{"formula": "diffusion of the pair of substitutional Mg and a vacancy on Al sites along the Σ5 (310)[001] symmetric tilt grain boundary in L12 Al3Sc", "xc": "RPBE", "remark": "not checked against measurements", "E_seg relative to the same defect in bulk Al3Sc (negative = bound) [eV]": -1.18}